DFT results

Within r2SCAN, Magnéli phase Ti₇O₁₃ (remark: the magnetic order is undecided) is found to have a largest atom-resolved magnetic moment of 0.38 μ_B, a saturation magnetization of 0.06 T, a magnitude of the spin polarisation of the Fermi-level density of states of 90 % and an energetic preference for ferromagnetism over the lowest-lying alternative ordering of -1 meV per magnetic atom.